Simulation summary

According to RPBE ΔSCF on r2SCAN+rVV10 geometries, a surface Ru atom (bonded to 2 H and 9 Ru, and to Si of the adsorbate; level with the adsorbate-free surface's top heavy atom) beside intact adsorbed SiH3 on ruthenium (0001) bearing a complete H adlayer in the fcc positions (surface coverage 0.99 nm⁻²) (remark: its lab check passed, but had no case like this; a bond of the surface opens) has a core-level Ru 3d5/2 binding energy (from the Fermi level, calibrated to one measured line) of 279.71 eV and a core-level Ru 3d5/2 binding-energy shift (relative to the substrate's own line) of -0.28 eV.